Simulation summary

With r2SCAN+D4, we obtain for rhombohedral WOS (space group R3m, No. 160) an energy barrier for interlayer sliding of 1.50 meV/Å^2 and an interlayer sliding barrier (at the harder gap if there are two) of 1.50 meV/Å^2.
With r2SCAN+rVV10, we obtain for rhombohedral CoAc2Ge (space group R3m, No. 160) an energy barrier for interlayer sliding of 2.37 meV/Å^2 and an interlayer sliding barrier (at the harder gap if there are two) of 2.37 meV/Å^2.
Calculations on monoclinic TiAgP2S6 (space group C2, No. 5) with r2SCAN+rVV10 yield an energy barrier for interlayer sliding of 1.79 meV/Å^2 and an interlayer sliding barrier (at the harder gap if there are two) of 1.79 meV/Å^2.
With r2SCAN+rVV10, we obtain for GaAlS3 (space group Cmc21) an energy barrier for interlayer sliding of 3.61 meV/Å^2 and an interlayer sliding barrier (at the harder gap if there are two) of 3.61 meV/Å^2.
With r2SCAN+rVV10, we obtain for commensurate CDW 1T-TaS2 (space group P-3, No. 147) an energy barrier for interlayer sliding of 2.55 meV/Å^2 and an interlayer sliding barrier (at the harder gap if there are two) of 2.55 meV/Å^2.
Calculations on Zn2P2S6 (space group C2/m) with r2SCAN+rVV10 yield an energy barrier for interlayer sliding of 1.19 meV/Å^2 and an interlayer sliding barrier (at the harder gap if there are two) of 1.19 meV/Å^2.
With r2SCAN+rVV10, we obtain for Ta3MoS8 (space group Cm) an energy barrier for interlayer sliding of 1.75 meV/Å^2 and an interlayer sliding barrier (at the harder gap if there are two) of 1.75 meV/Å^2.
Calculations on monoclinic Bi2Se3 (space group C2/c, No. 15) with rev-vdW-DF2 yield an energy barrier for interlayer sliding of 0.70 meV/Å^2 and an interlayer sliding barrier (at the harder gap if there are two) of 0.70 meV/Å^2.
Calculations on trigonal Nb3Ta4Te14 (space group P3, No. 143) with r2SCAN+rVV10 yield an energy barrier for interlayer sliding of 2.37 meV/Å^2 and an interlayer sliding barrier (at the harder gap if there are two) of 2.37 meV/Å^2.
Calculations on trigonal Hf4NaC18S8 (space group P3m1, No. 156) with r2SCAN+rVV10 yield an energy barrier for interlayer sliding of 0.10 meV/Å^2 and an interlayer sliding barrier (at the harder gap if there are two) of 0.10 meV/Å^2.
Calculations on tetragonal RhBa2H2 (space group I4/mmm, No. 139) with r2SCAN+rVV10 yield an energy barrier for interlayer sliding of 2.16 meV/Å^2 and an interlayer sliding barrier (at the harder gap if there are two) of 2.16 meV/Å^2.
Calculations on trigonal Bi2Ge2S5 (space group P-3m1, No. 164) with r2SCAN+rVV10 yield an energy barrier for interlayer sliding of 1.79 meV/Å^2.
With r2SCAN+rVV10, we obtain for K6Na6C28H9 (space group P3) an energy barrier for interlayer sliding of 0.12 meV/Å^2 and an interlayer sliding barrier (at the harder gap if there are two) of 0.12 meV/Å^2.
With r2SCAN+rVV10, we obtain for V2PTe2 (space group R-3m) an energy barrier for interlayer sliding of 2.40 meV/Å^2 and an interlayer sliding barrier (at the harder gap if there are two) of 2.40 meV/Å^2.
With r2SCAN+rVV10, we obtain for Ta3WS8 (space group Ama2) an energy barrier for interlayer sliding of 0.13 meV/Å^2 and an interlayer sliding barrier (at the harder gap if there are two) of 0.13 meV/Å^2.
With r2SCAN+rVV10, we obtain for trigonal PtBaRa (space group P3m1, No. 156) an energy barrier for interlayer sliding of 0.78 meV/Å^2 and an interlayer sliding barrier (at the harder gap if there are two) of 0.78 meV/Å^2.
With r2SCAN+rVV10, we obtain for hexagonal ZrTe2 (space group P63mc, No. 186) an energy barrier for interlayer sliding of 1.35 meV/Å^2 and an interlayer sliding barrier (at the harder gap if there are two) of 3.76 meV/Å^2.
Calculations on rhombohedral V2NiF12 (space group R-3, No. 148) with r2SCAN+U+rVV10 yield an energy barrier for interlayer sliding of 1.47 meV/Å^2.
Calculations on trigonal InBiS3 (space group P321, No. 150) with r2SCAN+rVV10 yield an energy barrier for interlayer sliding of 0.54 meV/Å^2 and an interlayer sliding barrier (at the harder gap if there are two) of 0.58 meV/Å^2.
Calculations on monoclinic TaZrS4 (space group P2/m, No. 10) with rev-vdW-DF2 yield an energy barrier for interlayer sliding of 3.14 meV/Å^2 and an interlayer sliding barrier (at the harder gap if there are two) of 3.14 meV/Å^2.
Calculations on orthorhombic BiAs (space group Pnma, No. 62) with r2SCAN+rVV10 yield an energy barrier for interlayer sliding of 3.53 meV/Å^2 and an interlayer sliding barrier (at the harder gap if there are two) of 3.53 meV/Å^2.
With r2SCAN+rVV10, we obtain for trigonal Nb2CSe2 (space group P3m1, No. 156) an energy barrier for interlayer sliding of 2.17 meV/Å^2 and an interlayer sliding barrier (at the harder gap if there are two) of 2.17 meV/Å^2.
With r2SCAN+rVV10, we obtain for NbS2 (space group Ama2) an energy barrier for interlayer sliding of 0.27 meV/Å^2 and an interlayer sliding barrier (at the harder gap if there are two) of 0.27 meV/Å^2.
With r2SCAN+U+rVV10, we obtain for monoclinic V2MgF12 (space group P21, No. 4) an energy barrier for interlayer sliding of 1.02 meV/Å^2 and an interlayer sliding barrier (at the harder gap if there are two) of 1.02 meV/Å^2.